| Crystal | Symmetry | Case | Functional | Remark | Result |
|---|---|---|---|---|---|
| HfNAt | Pmmn | sheet, 2 layers | HSE06+D3 | - | calculated minimum direct energy gap 1.968 eV; harmonic mean of the directional hole effective masses 0.224 m₀ |
| Pb3Sn2Se4Te | R3m | (11-20) surface, 6.5 Å film | DFT-LDA | - | calculated minimum direct energy gap 0.631 eV |
| Ga3Al2As3Sb2 | Cm | (010) surface, d_slab = 4.1 Å | HSE | - | calculated minimum direct energy gap 2.209 eV |
| MgZnSe2 | Pna2_1 | (100) surface, d_slab = 10.6 Å | HSE | - | calculated minimum direct energy gap 3.184 eV |
| InSnSe3 | P-1 | (001) surface, d_slab = 7.2 Å | HSE | - | calculated minimum direct energy gap 2.241 eV |
| CdZn3S2Te2 | P3m1 | (11-20) surface, d_slab = 4.1 Å | HISS+SOC | - | calculated minimum direct energy gap 3.621 eV |
| ScIrO4 | P2_1/c | - | HISS+SOC | doubtful | calculated minimum direct energy gap 1.403 eV |
| GaBiO4 | Cmmm | (100) surface, d_slab = 9.9 Å | HSE12 | - | calculated minimum direct energy gap 0.507 eV |
| SrSeO4 | P2_1/c | - | HSE12s | - | calculated minimum direct energy gap 6.537 eV |
| Ca5As4P4 | C2/m | (010) surface, 18.1 Å film | HISS | - | calculated minimum direct energy gap 2.184 eV |
| SrPdTe | I4_1md | (110) surface, d_slab = 14.1 Å | HSE | - | calculated minimum direct energy gap 1.016 eV |
| AsSe2 | C2/m | ultrathin sheet, 5-layer stack | HSE06+D3 | - | calculated minimum direct energy gap 1.710 eV |
| Rb4BeP2 | R-3m | - | mBEEF | - | calculated minimum direct energy gap 1.730 eV |
| GeAs2Te4 | R-3m | - | HISS | - | calculated minimum direct energy gap 0.623 eV; harmonic mean of the directional hole effective masses 0.177 m₀ |
| CdHg2SeTe2 | Cmc2_1 | - | HSE12s | - | calculated minimum direct energy gap 0.537 eV |
| Bi2Sb2Ga2Te9 | C2/m | ultrathin sheet, 1L | HISS | - | calculated minimum direct energy gap 0.915 eV |